Computed values

At the r²SCAN + spin-orbit coupling level, Mn₃NiAl₄ (No. 123) shows a spin magnetisation of 0.33 T.